First-principles data

hexagonal zinc(II) oxide (ZnO) (space group P63mc), wurtzite structure, in shear on (0001) along [1-100], other stresses relaxed
functional: DFT (PBEsol)
remark: not checked against measurements
critical engineering shear strain at the stress peak: 33.3 %

cubic tantalum metal (Ta) (space group Im-3m), in shear on (112) along [-1-11], other stresses relaxed
functional: DFT (PBEsol)
remark: not checked against measurements; in r2SCAN an instability sets in before the peak
critical engineering shear strain at the stress peak: 19.7 %

cubic carbon (C) (space group Fd-3m), in shear on (110) along [1-10], other stresses relaxed
functional: RPBE
remark: not checked against measurements; another distortion may set in much earlier
critical engineering shear strain at the stress peak: 42 %

cubic molybdenum (Mo) (space group Im-3m), in shear on (110) along [1-11], other stresses relaxed
functional: RPBE
remark: not checked against measurements
critical engineering shear strain at the stress peak: 19 %

LiTaO3 (space group R3c), LiNbO3-type structure, in shear on (0001) along [1-100], other stresses relaxed
functional: RPBE
remark: not checked against measurements
critical engineering shear strain at the stress peak: 10.5 %

cubic aluminium arsenide (AlAs) (space group F-43m), in shear on (111) along [11-2], other stresses relaxed
functional: DFT (PBEsol)
remark: not checked against measurements; another distortion may set in much earlier
critical engineering shear strain at the stress peak: 31.5 %

cubic platinum (Pt) (space group Fm-3m), in shear on (001) along [100], other stresses relaxed
functional: r2SCAN meta-GGA
remark: not checked against measurements; a lower, probably false magnetic state was set aside; so low a stress is rough, and there may be a later peak; sensitive to the electronic smearing
critical engineering shear strain at the stress peak: 4.7 %

Ge (space group Fd-3m), in shear on (111) along [1-10], other stresses relaxed
functional: r2SCAN meta-GGA
remark: not checked against measurements
critical engineering shear strain at the stress peak: 24.5 %

cubic aluminium (Al) (space group Fm-3m), in shear on (001) along [100], other stresses relaxed
functional: RPBE
remark: not checked against measurements; in r2SCAN an instability sets in before the peak
critical engineering shear strain at the stress peak: 17.5 %

BAs (space group F-43m), in shear on (111) along [-1-12], other stresses relaxed
functional: DFT (PBEsol)
remark: not checked against measurements
critical engineering shear strain at the stress peak: 24.5 %

hexagonal carborundum (SiC) (space group P63mc), 4H polytype, in shear on (11-22) along [-1-123], other stresses relaxed
functional: RPBE
remark: not checked against measurements
critical engineering shear strain at the stress peak: 31.5 %

tetragonal tungsten silicide (WSi2) (space group I4/mmm), C11b structure, in shear on (011) along [100], other stresses relaxed
functional: DFT (PBEsol)
remark: not checked against measurements; in r2SCAN an instability sets in before the peak
critical engineering shear strain at the stress peak: 17.5 %

hexagonal aluminium nitride (AlN) (space group P63mc), wurtzite structure, in shear on (11-22) along [-1-123], other stresses relaxed
functional: DFT (PBEsol)
remark: not checked against measurements
critical engineering shear strain at the stress peak: 22.9 %

cubic metallic rhodium (Rh) (space group Fm-3m), in shear on (111) along [-1-12], other stresses relaxed
functional: DFT (PBEsol)
remark: not checked against measurements
critical engineering shear strain at the stress peak: 21 %

cubic gallium(III) arsenide (GaAs) (space group F-43m), in shear on (111) along [11-2], other stresses relaxed
functional: r2SCAN meta-GGA
remark: not checked against measurements
critical engineering shear strain at the stress peak: 35 %

cubic elemental iron (Fe) (space group Im-3m), in shear on (110) along [1-10], other stresses relaxed
functional: DFT (PBEsol)
remark: not checked against measurements; functionals differ widely for this metal
critical engineering shear strain at the stress peak: 21 %

cubic tantalum mononitride (TaN) (space group Fm-3m), in shear on (111) along [11-2], other stresses relaxed
functional: DFT (PBEsol)
remark: not checked against measurements; in r2SCAN the structure is unstable, or nearly so, even before it's strained; earlier instabilities weren't tested
critical engineering shear strain at the stress peak: 9.6 %

cubic calcium difluoride (CaF2) (space group Fm-3m), fluorite-type structure, in shear on (111) along [11-2], other stresses relaxed
functional: DFT (PBEsol)
remark: not checked against measurements; in r2SCAN an instability sets in before the peak
critical engineering shear strain at the stress peak: 23.2 %

ZrB2 (space group P6/mmm), AlB2-type structure, in shear on (11-22) along [11-2-3], other stresses relaxed
functional: RPBE
remark: not checked against measurements; in r2SCAN an instability sets in before the peak
critical engineering shear strain at the stress peak: 35 %

cubic strontium titanium oxide (SrTiO3) (space group Pm-3m), cubic perovskite structure, in shear on (001) along [110], other stresses relaxed
functional: r2SCAN meta-GGA
remark: not checked against measurements; in r2SCAN the structure is unstable, or nearly so, even before it's strained; earlier instabilities weren't tested
critical engineering shear strain at the stress peak: 35 %

cubic titanium mononitride (TiN) (space group Fm-3m), in shear on (110) along [001], other stresses relaxed
functional: RPBE
remark: not checked against measurements; in r2SCAN an instability sets in before the peak
critical engineering shear strain at the stress peak: 38.5 %

HfO2 (space group P21/c), baddeleyite structure, axes a < b < c, β = 100°, in shear on (110) along [001], other stresses relaxed
functional: r2SCAN meta-GGA
remark: not checked against measurements; the crystal gives way abruptly
critical engineering shear strain at the stress peak: 13.6 %

tetragonal moly disilicide (MoSi2) (space group I4/mmm), C11b structure, in shear on (001) along [110], other stresses relaxed
functional: DFT (PBEsol)
remark: not checked against measurements
critical engineering shear strain at the stress peak: 24.5 %

rhombohedral aluminium oxide (Al2O3) (space group R-3c), corundum-type structure, in shear on (11-20) along [1-100], other stresses relaxed
functional: DFT (PBEsol)
remark: not checked against measurements; in r2SCAN an instability sets in before the peak
critical engineering shear strain at the stress peak: 17.5 %